Simulation summary

Task: estimate the HSE06 result for Ca₄TeSeF₄ (space group Cmmm, #65) (remark: doubtful: it includes the strain energy of another functional's geometry).
Answer: energy of mixing from Ca2TeF2 and Ca2SeF2 in the I4/mmm structure 8.763 meV/atom